DFT results

| crystal | space group | case | theory | remark | density of states within about 0.2 eV of the Fermi level [states/eV per atom] |
|---|---|---|---|---|---|
| In2PtSc(100) surface | I4/mmm | 9.0 Å thick film | DFT (r2SCAN) | doubtful | 0.492 |
| Ni2TiHf(010) surface | P2_1/m | 5.9 Å thick film | DFT (r2SCAN) | - | 1.006 |
| PdRh4(001) surface | Immm | 6.7 Å thick film | hybrid DFT (HSE06) | - | 1.194 |
| NbPt | Pmma | (100) surface, 6.9 Å film | hybrid DFT (HSE06) | - | 0.854 |